## TiFeN (space group #129), up-up-down-down magnetic structure
PBEsol results
average nearest-neighbor distance: 1.976 angstrom

## InSe (space group #221), at the lattice parameters of InTe
r2SCAN results
average nearest-neighbor distance: 3.343 angstrom
mean distance between the selenium site and the 8 closest atoms: 3.343 angstrom

## Cs4Au2PAs (space group #38)
PET-OMat-S+D3(BJ) (machine-learned potential) results
V/N: 35.1 A^3/atom

## Sc4Li3Zn (space group #123)
PBEsol results
elastic modulus C33: 51.06 GPa
elastic modulus C44: 33.48 GPa
VRH Poisson's ratio: 0.283
longitudinal sound speed in the polycrystalline material: 5.146 km s⁻¹
aggregate shear-wave velocity VS: 2.832 km s⁻¹
elastic-constant Debye temperature TD: 347.1 K

## Hf4BP3 (space group #221), under 1.5 GPa pressure
SCAN results
average DOS within approximately ±0.2 eV of the Fermi level: 0.330 states/eV per atom

## SnGe2SSe5 (space group #8), +0.8% isotropic strain within the (001) plane
rev-vdW-DF2 results
V/N: 23.8 A^3/atom

## davemaoite (CaSiO3) (space group #221), -3% axial strain in the [001] direction
r2SCAN results
effective mass of electrons: 0.39 m0

## HfMnC (space group #189)
r2SCAN results
cell length a: 6.108 angstrom
length of lattice vector c: 3.081 angstrom
mass per unit volume: 12.28 g/cc
average nearest-neighbor distance: 2.276 angstrom
minimum first-shell distance around Mn: 2.125 angstrom
d_max from Mn to its first coordination shell: 2.659 angstrom

## ordered Si0.5Sn0.5 (space group #164), +2% axial strain in the [11-20] direction
GW (G₀W₀@r2SCAN) results
remark: doubtful
calculated energy gap: 0.55 eV

## C8H24N6NiO4 (space group #2)
r2SCAN+rVV10 results
remark: doubtful
effective mass of electrons: 5.38 m0

## TaCo2 (space group Fd-3m), at 3 GPa
rev-vdW-DF2 results
magnetic moment: 0.10 μB/atom

## Ga6PAs5 (space group C2), +3% uniaxial strain along [100]
AM05 results
calculated energy gap: 0.42 eV